PBEsol run on hexagonal NiTe finished: enthalpy of formation = -0.2 eV/atom; vs expt.: formation enthalpy -38 kJ/mol (298 K)
r²SCAN run on Li2Cu(CN)3 (space group #8) finished: enthalpy of formation = -0.1 eV/atom
r²SCAN run on TiFe2Ni (space group #216) finished: enthalpy of formation = -0.1 eV/atom
r2SCAN+U run on Mn2Ta2O9 (space group #12) finished: enthalpy of formation = -2.5 eV/atom
r2SCAN+U+rVV10 run on Fe2Cl3 (space group Cm) finished: enthalpy of formation = -0.8 eV/atom
PBE run on orthorhombic EuHfO3 finished: enthalpy of formation = -3.3 eV/atom
r²SCAN run on Ba2Pb2Al2O7 (space group #147) finished: enthalpy of formation = -2.6 eV/atom
r²SCAN run on VWN2 (space group #57) finished: enthalpy of formation = -0.8 eV/atom
rev-vdW-DF2 run on Rb4IBr3 (space group Im-3m) finished: enthalpy of formation = -1.7 eV/atom
r²SCAN run on YCo4Cu (space group #65) finished: enthalpy of formation = -0.1 eV/atom
r²SCAN run on SrIr2Ge2 (space group I4/mmm) finished: enthalpy of formation = -0.7 eV/atom
r2SCAN+U run on RbFeTiO4 (space group #150) finished: enthalpy of formation = -2.4 eV/atom
r2SCAN+U run on CaLa2CoO6 (space group #148) finished: enthalpy of formation = -2.9 eV/atom
PBEsol run on Ag2RuO2(AsO4) (space group #2) finished: enthalpy of formation = -0.7 eV/atom
r²SCAN run on 15R-Al4SiO2N4 finished: enthalpy of formation = -1.9 eV/atom
PBE run on YSc4Rh (space group #63) finished: enthalpy of formation = -0.3 eV/atom
r²SCAN run on LaNi2B2C (space group I4/mmm) finished: enthalpy of formation = -0.5 eV/atom
r²SCAN run on Rb2OsO3 (space group #176) finished: enthalpy of formation = -1.4 eV/atom
r2SCAN+rVV10 run on LiCuNb2S4 (space group #51) finished: enthalpy of formation = -1.2 eV/atom
PBE run on SnO (space group #61) finished: enthalpy of formation = -1.3 eV/atom; vs expt.: SnO (romarchite, P4/nmm): formation enthalpy -280.71 kJ/mol
r²SCAN run on BaPaNbO6 (space group #188) finished: enthalpy of formation = -3.4 eV/atom
r2SCAN+rVV10 run on tetragonal ZrO2 finished: enthalpy of formation = -3.8 eV/atom; vs expt.: ZrO2 (monoclinic, P21/c): formation enthalpy -258.1 kcal/mol
r²SCAN run on VCoNi (space group Imm2) finished: enthalpy of formation = -0.1 eV/atom
HSE06 run on Ra2GdWO6 (space group P63/mmc) finished: enthalpy of formation = -2.8 eV/atom
PBE run on LaCrMnGe2 (space group P42/mmc) finished: enthalpy of formation = -0.4 eV/atom
r²SCAN run on Cm6WO12 (space group #148) finished: enthalpy of formation = -3.3 eV/atom
PBE run on ThPd (space group #62) finished: enthalpy of formation = -0.8 eV/atom
PBEsol run on Li4Ag2In (space group #12) finished: enthalpy of formation = -0.2 eV/atom
r²SCAN run on FeIrGe (space group #216) finished: enthalpy of formation = -0.2 eV/atom
r2SCAN+U run on CrOBr (space group #59) finished: enthalpy of formation = -1.7 eV/atom
r²SCAN run on Sr3Tm4O9 (space group #146) finished: enthalpy of formation = -3.6 eV/atom
r²SCAN run on CaMg2Al2 (space group I4/mmm) finished: enthalpy of formation = 0.0 eV/atom